Calculated properties

gaseous SF4, name: sulfur tetrafluoride | ωB97M-V without VV10//ωB97X-D3(BJ) (remark: not checked against measurements) | average static electronic dipole polarizability: 4.27 Å^3
atomic N adsorbate on dimer-reconstructed Si(100)-(2×1) carrying one H per dimer atom, coverage 0.85 per nm² | rev-vdW-DF2//r2SCAN+rVV10 (remark: not checked against measurements; the gap nearly closes, so it's sensitive to the cell and method; a bond of the surface opens) | E$_{slab}$+ads − E$_{slab}$ − E$_{ads}$,free: -4.87 eV | binding energy relative to ½ N$_{2}$ (negative = more stable than ½ N$_{2}$): 0.28 eV
SiH$_{2}$Br$_{2}$ adsorbed on the bare (111) facet of Cu, coverage 1.14 per nm², intact | rev-vdW-DF2 (remark: at best metastable, as a reacted form is lower in r2SCAN+rVV10) | shortest bond from adsorbate Si to surface Cu: 2.33 Å
surface reaction MoO$_{2}$Cl(ads) → MoOCl(ads) + O(ads) on the Mo/N-terminated (001) plane of β-Mo$_{2}$N | harmonic transition-state theory on optB88-vdW//rev-vdW-DF2 (remark: the same calculation in rev-vdW-DF2 missed its lab check on barriers) | decadic logarithm of the forward rate coefficient in s⁻¹ at 200 °C: 3.0 | decadic logarithm of the forward rate coefficient in s⁻¹ at 300 °C: 4.8 | decadic logarithm of the forward rate coefficient in s⁻¹ at 400 °C: 6.0 | log10(k$_{rev}$/s⁻¹) at 300 °C, per site at unit coverages: 6.6
cubic iridium (Ir) (Fm$\bar{3}$m, no. 225), freestanding (111) thin film (t = 1.11 nm), 5 atomic layers, with 7.8 H atoms/nm² adsorbed in an ordered layer on the top face, 300 K, current along [10-1] | PBEsol on rescaled r2SCAN geometries (remark: not checked against measurements) | conductance per unit width in the ballistic limit: 21.3 G₀/nm | specific ballistic conductance G$_{b}$/A: 1.49 ×10¹⁵ S/m² | per-area ballistic conductance ratio (G/A)/(G/A)_bulk: 0.731 | σ/σ$_{bulk}$ in the constant relaxation time approximation with τ = τ$_{bulk}$: 0.521 | ballistic conductance normalised by that of the bare film for the same transport direction: 0.808
SrRuO$_{3}$/t-BaTiO$_{3}$ (P4mm)/SrRuO$_{3}$ (001) junction with RuO$_{2}$-terminated electrodes at zero bias (short circuit), 17 cation planes thick, ending in BaO, cubic perovskite SrRuO3 strained to fit the film, abrupt single-domain model, with Pb in place of all the outermost cations at its top interface, polarized away from the top interface, at the interface that the polarization points away from | r2SCAN+rVV10 (remark: not checked against measurements) | interfacial separation (outermost film cations to first electrode plane): 2.10 Å | out-of-plane buckling of the electrode's atomic layer adjacent to the film: 0.06 Å | area-normalized Bader charge of the adjacent half-electrode: -0.65 e/nm² | mean O Bader charge (outermost O sites of the film): -1.13 e | maximum height of the film's O atoms above its outermost cation plane: 0.11 Å
the gas-phase dissociation InMe2(OiPr) → InMe(OiPr) + CH3 | ωB97M-V//ωB97X-D3(BJ) (remark: not checked against measurements) | bond cleavage energy at 0 K: 2.68 eV
N_O in amorphous In-Zn oxide (In:Zn = 1:2), at an O site originally bonded to Zn at 1.92 Å, Zn at 1.99 Å, Zn at 2.06 Å, In at 2.28 Å, Fermi level at the conduction band minimum, against ½N2 and ½O2 | HISS (remark: a learned potential made the glass; not checked against measurements, and a related check on crystals missed; one site in one model) | ΔE$_{f}$ (charge +1): 4.86 eV | ΔE$_{f}$ (charge -1): 3.87 eV
gaseous BCpCl2⁻, doublet, anion of: dichloro(cyclopentadienyl)borane | ωB97X-D3(BJ) | B Hirshfeld charge: 0.03 e | cyclopentadienyl Hirshfeld charge q(Cp): -0.56 e | least positive Hirshfeld charge at a single Cl center: -0.25 e | max. Hirshfeld charge on one Cl atom: -0.22 e | Hirshfeld N$_{α}$ − N$_{β}$ for the B atom: 0.14 | Hirshfeld spin population ρ$_{s}$(Cp): 0.81
the aqueous cleavage of the Si-Si bond of Si(OH)3-SiH2OH (a cluster model of silicon) by OH⁻, 3 further explicit waters, etchant at 1 mol/L, associative path | ωB97M-V/SMD//B3LYP-D4 (remark: this method missed its lab check) | ΔG$_{RC}$ relative to isolated reactants (T = 25 °C): -16.7 kJ mol⁻¹ | Gibbs free energy change at 25 °C from the separated reactants to transition state 1 (Si-O bond-forming step): 28.5 kJ mol⁻¹ | Gibbs free energy of the first intermediate (adduct) relative to the separated reactants at 25 °C: 3.7 kJ mol⁻¹ | free energy of the Si–Si cleavage transition state TS2 at 25 °C relative to the reactants at infinite separation: 22.7 kJ mol⁻¹ | relative Gibbs energy ΔG of INT2 (bond cleaved, incoming group bound to the central atom, 25 °C, separated reactants as zero): -16.9 kJ mol⁻¹ | Gibbs free energy change at 25 °C from the isolated reactants to the third transition state (transfer of hydrogen): -16.7 kJ mol⁻¹
gas-phase ligand exchange Ir(acac)(CO)2 + Al(C2H5)3 → Ir(C2H5)(CO)2 + Al(C2H5)2(acac), acac: acetylacetonate | ωB97X-D3(BJ) | r_Ir–C (new bond in product 1): 2.08 Å | MBO of the newly formed Ir–C bond in product 1: 0.79 | Ir Hirshfeld charge (first product): -0.02 e | r_Al–O (new bond in product 2): 1.85 Å | Mayer bond order of the second product's new aluminum–oxygen bond: 1.35 | Hirshfeld charge on Al in the second product: 0.49 e
gaseous SiMe2F(NHSiMe3), name: fluorodimethyl(trimethylsilylamino)silane | ωB97X-D3(BJ) | Si–C distance (center to ligand): 1.858 Å | Si–F distance (center to ligand): 1.620 Å | Si–N distance (center to ligand): 1.709 Å | C-Si-C angle (at the central atom): 113 degrees | C-Si-F angle (at the central atom): 106 degrees | smallest C-Si-N angle (at the central atom): 110 degrees
amorphous mixed oxide of indium, gallium and zinc in the atomic proportions 4:1:1, In atom (bonded to 4 O and 1 H; to 5 O without the defect; 2.23 Å from the defect) at an O vacancy holding one H (charge +1; as H on metal; the missing O was bonded to 3 In and 1 Ga; nearest metals In at 2.1 Å, Ga at 2.2 Å, In at 2.3 Å, In at 2.7 Å and Zn at 3.0 Å) | r²SCAN (remark: not checked against measurements; a learned potential made the glass; without the cell's charged background, about 0.2 eV higher per unit of positive charge; with the core hole its sign may differ) | initial-state In 1s core-level shift (CLS) from the mean In binding energy in the defect-free film: 0.33 eV | In 1s binding energy shift without final-state effects, relative to the same atom in the absence of the defect: 0.38 eV
O vacancy with added Cl near the amorphous SiO$_{2}$/amorphous InGaZnO$_{4}$ interface, 1.3 Å into the amorphous InGaZnO4 from interface 1 | HSE06 (remark: one site in one model; a lower structure may be missing; not checked against measurements) | detachment energy of chlorine as a free atom when the Fermi level lies at the valence band edge of amorphous InGaZnO$_{4}$: 0.47 eV | dissociation energy for release of a free Cl atom, E$_{F}$ at midgap of a-InGaZnO$_{4}$: 1.78 eV | Cl binding energy with E$_{F}$ at the conduction band edge of a-InGaZnO$_{4}$ (free-atom reference, positive = bound): 3.09 eV
•Si≡N3 defect near the interface of Si$_{3}$N$_{4}$ on polar-face Al$_{0.25}$Ga$_{0.75}$N, 1.0 Å into the amorphous Si3N4 from interface 2, the N face, (000-1), of Al0.25Ga0.75N against Si3N4, total charge 0, reaction: Si• + H2 → Si-H + H | HSE06 (remark: one path at one site in one model; not checked against measurements) | relative energy of the initial state (zero: separated neutral dangling bond and H$_{2}$ gas molecule): 0.20 eV | relative energy of the transition state (zero: separated neutral dangling bond and H$_{2}$ gas molecule): 0.77 eV | reaction energy from isolated reactants to isolated products: 0.59 eV
the aqueous cleavage of the Si-N bond of Si(NHSiH3)2(OH)-NHSiH3 (a cluster model of silicon nitride) by acid hydrolysis with H3O⁺, 3 further explicit waters, etchant at 1 mol/L, associative path | DLPNO-CCSD(T)/CBS//B3LYP-D4 plus ωB97M-V/SMD solvation (remark: this method missed its lab check; the change with temperature is unreliable; ωB97M-V's Si-N barriers are far below those from measured etch rates) | per-bond log10 TST rate (rate in s⁻¹) for 1 M etchant at T = 80 °C: 3.9 | per-bond log10 TST rate (rate in s⁻¹) for 1 M etchant at T = 160 °C: 3.8